First-principles data

orthorhombic strontium zincate (SrZnO2) (Pnma) / a model fitted to full electron-phonon transport (PBEsol, on bands fitted to HSE06's) / optimal orientation-averaged n-type S²σ from a model fitted to full e-ph matrix elements: 2.6 μW/(cm K²)
ZnBeTe2 (P-4m2) / a model fitted to full electron-phonon transport (PBEsol, on bands fitted to HSE06's, with spin-orbit coupling) / optimal orientation-averaged n-type S²σ from a model fitted to full e-ph matrix elements: 6.6 μW/(cm K²)
chalcopyrite MgSnAs2 (I-42d) / a model fitted to full electron-phonon transport (PBEsol, on bands fitted to HSE06's) / optimal orientation-averaged n-type S²σ from a model fitted to full e-ph matrix elements: 16 μW/(cm K²)
rhombohedral ZnBa3O4 (R-3c) / a model fitted to full electron-phonon transport (PBEsol, on bands fitted to HSE06's) / optimal orientation-averaged n-type S²σ from a model fitted to full e-ph matrix elements: 2.9 μW/(cm K²)